fcc Th: theory against experiment

### Shear modulus
| source | value | notes |
|---|---|---|
| DFT-r2SCAN | 41.5 GPa | calculated |
| measured | 27.6 GPa | - |
| measured | 27.69 GPa | 298 K, average of experimental values |
| measured | 28 GPa | 298 K |

### Poisson's ratio
| source | value | notes |
|---|---|---|
| DFT-r2SCAN | 0.2 | calculated |
| measured | 0.26 | 298 K |
| measured | 0.258 | fcc |
| measured | 0.27 | α |

### Transverse speed of sound
| source | value | notes |
|---|---|---|
| r²SCAN, from the elastic constants | 1.86 km/s | calculated |
| DFT-r2SCAN | 1.86 km/s | calculated |
| measured | 1630 m/s, or 1.63 km/s | fcc |
| measured | 1.56 km/s | polycrystal, 293 K |